| Formula | Case | Theory | Computed minimum direct band gap [eV] |
|---|---|---|---|
| antifluorite dirubidium telluride | - | PBE0 | 3.406 |
| monoclinic disodium carbonate | -0.75% (001) biaxial strain | PBE0@PBE | 6.513 |